Computed values

| Crystal | Case | Theory | Bader charge of the Ce atom (defect charge +1) [e] |
|---|---|---|---|
| orthorhombic GeSe | Ce on the Ge site | r2SCAN+rVV10 | 1.75 |